fluorinated monoclinic ZrO2(-111), with 18.0 F per nm², ligand transfer F* + Hacac → acac* + HF, which hands acac to a top Zr atom (originally bonded to 5 F and 3 O), 1.33 nm² cell / transition-state theory on HSE06-D3(BJ)//r²SCAN+rVV10 (remark: r2SCAN+rVV10 missed its lab check on barriers; the barrier may be largely the molecule's release from another site; the products lie above the transition state; the starting site has a lower form; the surface is metastable, as it has a lower form) / base-10 logarithm of the forward rate per unoccupied site in s⁻¹, from the gas at 1 Torr, 250 °C 1.1 / base-10 logarithm of the forward rate per unoccupied site in s⁻¹, from the gas at 1 Torr, 350 °C 0.8 / log10 of the first-order rate constant in s⁻¹ for reaction of the adsorbed reactant at 150 °C -0.1 / log10 of the first-order rate constant in s⁻¹ for reaction of the adsorbed reactant at 250 °C 2.2 / log10 of the first-order rate constant in s⁻¹ for reaction of the adsorbed reactant at 350 °C 3.8
amorphous InGaZnO4 quenched at 270 K/ps, In atom (bonded to 5 O; to 6 O without the defect; 3.61 Å from the defect) at interstitial H (charge -1; as a hydroxyl; nearest metals Ga at 2.3 Å, Ga at 2.8 Å, In at 3.3 Å, In at 3.3 Å and In at 3.6 Å) / LAK on r²SCAN geometries (remark: such values missed their lab check, which had only other elements; a learned potential made the glass; metals trap two of the electrons, and in HSE06 such forms are almost never as stable as charge +1) / ¹¹⁵In nuclear quadrupole coupling constant (C_Q) 227 MHz
hydroxylated α-Al2O3(0001), with 15.3 bridging OH per nm², surface O atom (bonded to H and 2 Al, and to C of the adsorbate; donating 2 H bonds to O; level with the adsorbate-free surface's top heavy atom) beside intact adsorbed CH2, coverage 0.73 per nm² / HSE06 ΔSCF on r²SCAN+rVV10 geometries (remark: at best metastable, as a reacted form is lower) / binding energy E_b of the oxygen 1s level with respect to the vacuum level of the surface without adsorbates (calibrated to one measured line) 537.12 eV / O 1s binding energy shift relative to the substrate peak 2.96 eV
bare RuAl(110), surface Al atom (bonded to 6 Ru and 2 Al, and to F of the adsorbate; level with the adsorbate-free surface's top heavy atom; one of 2 alike) beside reacted MoF6 (split into F5Mo (on Al and Ru) and F (on Al and Ru)), coverage 1.00 per nm² / r²SCAN+rVV10 (remark: other products may be lower) / minimum Al–Ru bond length 2.54 Å / largest bonded Al–Ru distance 2.73 Å / shortest Al–Al bond length 2.89 Å / longest Al–Al bond length 2.92 Å / length of the Al-F bond to the adsorbed species 1.84 Å